DFT results

C10H15N3O8 (space group P1) / r2SCAN+rVV10 / ΔE_hull: 161 meV per atom / cohesive energy (E_coh): 4.73 eV/atom / mass per unit volume: 1.70 g/cc
EuCuScSe2S (space group Cmcm) / r2SCAN meta-GGA / ΔE_hull: 0.0 meV per atom / cohesive energy (E_coh): 4.76 eV/atom / mass per unit volume: 5.92 g/cc